1. Al₂Se₂ClBr (Cm), lattice fixed to that of Al₂Te₂ClBr: BLYP+D3 (remark: without LO-TO splitting) top optical phonon 516 cm-1
2. NaInF₂Cl₂ (P4/mmm): RS-DDH calculated band gap 6.31 eV
3. HgZnSe2 (I-42d): MS2 calculated smallest direct gap 0.344 eV
4. NaLiGa2Se4 (I-4): DFT-LDA mean electron mass 0.22 m_e
5. Ta2Pd (P4/nmm): DFT (r2SCAN) resistivity from phonons at 300 K (in the basal plane) 19.03 μΩ cm, resistivity from phonons at 300 K (along c) 36.24 μΩ cm, electron-phonon coupling constant λ 0.605, electrons' mean free path at 300 K 4.900 nm
6. HfZrS₃Te (Cm), ε_biax = +0.75% in the (100) plane: r²SCAN+D3(BJ) lattice constant a 14.10 Å, lattice constant b 3.762 Å, lattice constant c 6.491 Å, density 5.361 g/cm³, mean distance to the nearest neighbour 2.599 Å, shortest distance from S to its first shell of neighbours 2.522 Å
7. MgSc₂GeO₆ (P-3m1), +1.6% biaxial strain in (0001), no Poisson relaxation: GAM (remark: doubtful; without LO-TO splitting) top optical phonon 714 cm-1
8. IrSi₂ (Pnnm): DFT (r2SCAN) energy of formation -0.41 eV/atom